First-principles data

Compound & Space group & Method & Result \\
\hline
SrCa2Se3 & P-3m1 & r2SCAN+rVV10 & Ca–Se nearest-neighbor distance 2.97 angstrom; Sr–Se nearest-neighbor distance 3.08 angstrom \\
Zr$_2$Fe & C2/m, #12 & r2SCAN & Zr–Fe nearest-neighbor distance 2.58 angstrom \\